α-cristobalite SiO$_2$(101) surface with 4.9 single silanol groups per nm², C atom (in a molecule with no bond to the surface; bonded to 3 H and N; one of 4 alike) of intact adsorbed Mo(NtBu)2(NMe2)2, surface coverage 0.61 nm⁻² | HSE06 ΔSCF on r2SCAN+rVV10 geometries (remark: its lab check passed, but had no case like this) | core-level C 1s binding energy (from the vacuum level of the adsorbate-free surface, calibrated to one measured line) 291.27 eV